DFT results

We ran r²SCAN on Ta5W4Ru (space group P4/mmm) and found that its volume is 16.6 Å3/atom.

We ran LDA on Co2Ag3Al3 (space group P4/mmm) (external pressure of 7.5 GPa) and found that its volume is 13.0 Å3/atom.

When WMoO6 (space group R3m) (-1% biaxial strain in the (0001) plane) is calculated with GGA-PBEsol, the volume is 13.8 Å3/atom.

When Y4PdNi2Zn (space group R-3m) is calculated with GGA-PBEsol, the volume is 19.9 Å3/atom.